compound, space group, system, method, remark, result
RuZrBa2O6, "P4/mmm, tetragonal", -, PBE, doubtful, spin polarisation near the Fermi level -48.13 %; maximum spin magnetic moment on a single atom 1.469 Bohr magnetons
C (carbon), -, "freestanding sheet, +2.4% in-plane biaxial strain", CHGNet 0.3.0 (machine-learned potential), -, strain energy Es 33.51 meV per atom; average in-plane stress (tensile positive) 8.689 N/m
Mo2S3Se, -, "sheet, +0.5% biaxial strain in its plane", PBEsol, doubtful, VBM depth below vacuum 5.60 eV
β-quartz silicon(IV) oxide, -, -0.75% strain applied along the [0001] axis, LDA, -, "strain energy Es 0.208 meV per atom; uniaxial stress (+ tensile, − compressive) -0.625 GPa"